| crystal | space group | case | functional | remark | calculated E$_g$ [eV] | experimental value |
|---|---|---|---|---|---|---|
| TaSn4S6Se4 | P3m1 | - | r2SCAN+D3(BJ) | - | 0.00 | - |
| ordered Cd$_{0.75}$Hg$_{0.25}$S | R3m | biaxial ε$_∥$ = +1%, (11$\bar{2}$0) plane | r²SCAN | - | 0.80 | - |
| B1 CdO | - | - | r²SCAN | doubtful: the gap is so narrow that the bands may be crossed or inverted | 0.10 | band gap 0.8 eV (rock-salt, 298 K, indirect) |
| CsZnAlP$_2$ | C2/m | - | HSEsol | - | 2.00 | - |
| CaFeC | P4/nmm | - | HSEsol | - | 0.00 | - |
| C$_{12}$H$_4$Br$_4$O$_2$ | P2$_1$/c | at a pressure of 4 GPa | r2SCAN0 | - | 2.01 | - |
| In$_2$AgSb | Amm2 | - | WC | - | 0.00 | - |
| KAgO$_2$ | Pmmm | (001) in-plane biaxial strain of -3%, no out-of-plane cell relaxation | SCAN | - | 1.10 | - |
| MgZn2Te3 | P-3m1 | - | r²SCAN | - | 0.00 | - |
| MgZnSn$_2$Sb$_4$ | I$\bar{4}$ | - | HISS | - | 1.06 | - |
| C3Ge3Si2 | R3m | - | EV93 | - | 0.00 | - |
| C$_2$Cl$_2$FNS | P2$_1$2$_1$2$_1$ | - | HSEsol | - | 5.15 | - |